Computed values

crystal	case	theory	remark	result
amorphous In-Ga-Zn-O (In:Ga:Zn = 2:1:1)	O atom (bonded to 3 In and 1 Zn; 3.78 Å from the defect) at an O vacancy (charge +2; the missing O was bonded to 4 In; nearest metals In at 2.1 Å, In at 2.2 Å, In at 2.6 Å, In at 2.9 Å and In at 3.5 Å)	HSE06 on r2SCAN geometries	such values missed their lab check; a learned potential made the glass	NQCC C_Q for ¹⁷O -3.30 MHz
AlH2I* on Al/Ir-terminated IrAl(110)	-	rev-vdW-DF2	this method missed its lab check on binding energies; a bond is so stretched that an adsorbate may be little more than its pieces	adsorption free energy in the harmonic approximation at 200 °C and 10 Pa -2.37 eV; adsorption free energy in the harmonic approximation at 300 °C and 10 Pa -2.12 eV; adsorption free energy in the harmonic approximation at 400 °C and 10 Pa -1.86 eV
amorphous SiO2 with 4.1 OH/nm²	reaction [C4H10O3P]* + Ru(dmbd)(CO)3 → [C4H10O3P]Ru(dmbd)(CO)2* + CO (Ru(dmbd)(CO)3 = tricarbonyl(2,3-dimethylbutadiene)ruthenium) at a full inhibitor layer of butylphosphonic acid (bound by BuPO3H2 + OH* → PC4H10O3* + H2O; 3.4 per nm²), less one molecule per cell,, supercell area 1.45 nm², p_gas = 10 Pa	transition-state theory on optB88-vdW//r2SCAN+rVV10	not checked against measurements; a higher saddle may lie on the way; an unconfirmed saddle; one patch of a glass that a learned potential made; the reference layer relaxed to a lower form; the slab has a lower form; with estimated vibrations	activation energy of the reaction from the adsorbed state, from the local Arrhenius slope at 250 °C 1.78 eV; log10 of the surface reaction rate constant relative to the adsorbed state, k in s⁻¹, T = 250 °C -3.5; log10 of the backward rate constant (s⁻¹) at 250 °C 10.5; log10 of the reaction probability per impingement at T = 250 °C -12.1
H2O(ads) → OH(ads) + H(ads) on the Mo(111) surface	-	harmonic transition-state theory on RPBE//rev-vdW-DF2	-	log10 of the forward rate constant in s⁻¹ at 200 °C 8.2; log10 of the forward rate constant in s⁻¹ at 300 °C 9.0; log10 of the forward rate constant in s⁻¹ at 400 °C 9.5; log10 of the reverse reaction rate per site in s⁻¹ at unit coverages and 300 °C 0.5; log10 of the reactive sticking probability at 300 °C -2.9